DFT results

| crystal | space group | method | remark | ΔHf [eV per atom] | lab value |
|---|---|---|---|---|---|
| monoclinic CuK5O4 | C2/m | MACE-MPA-0 (machine-learned potential) | - | -1.07 | - |
| orthorhombic BiMg4SbAs2O12 | Amm2 | MACE-MPA-0 (machine-learned potential) | - | -2.07 | - |
| tetragonal PdLa2Mg2 | I4/mmm | SCAN | doubtful: it includes the strain energy of another functional's geometry | -0.38 | - |
| trigonal Sn3Sb2 | P-3m1 | PBEsol | - | 0.05 | - |
| tetragonal LiRh2Zr | P4/mmm | PBEsol | - | -0.58 | - |
| 1T-MnO2 | P-3m1 | HSE06 | doubtful: it includes the strain energy of another functional's geometry | -1.57 | MnO2 (pyrolusite, P42/mnm): formation enthalpy = -520.03 kJ/mol, or -1.7966 eV/atom (298 K) |
| Ba6S5Te | C2/m | PET-MAD-S 1.6 (machine-learned potential) | - | -2.41 | - |
| rhombohedral Ga3In2P2As3 | R3m | TM | doubtful: it includes the strain energy of another functional's geometry | -0.23 | - |
| triclinic AlSnKF6 | P1 | r²SCAN | doubtful: this method may have relaxed the cell to another structure than the given one | -3.21 | - |
| MgGeP2 | I-42d | SevenNet-0 (machine-learned potential) | - | -0.33 | - |
| monoclinic Sn2CaO5 | C2/c | MS1 | - | -2.03 | - |
| tetragonal Al4NP2As | P-4m2 | PBEsol | - | -0.57 | - |